1. P at the Mo(001)/TiN(001) coincidence interface, most favorable segregation site, 1 solute per 0.79 nm², supercell with 8:9 surface cells, rotation angle 45°, in-plane strains in TiN of -0.7% and -0.7%: DFT-r2SCAN (remark: an idealized interface, with no sites tried inside the TiN) r_min(P–Ti) measured from the solute 2.55 angstrom, r_min(P–Mo) measured from the solute 2.59 angstrom, atoms-in-molecules (AIM) charge of the P solute atom -1.33 e, P solute Voronoi volume 13.9 Å³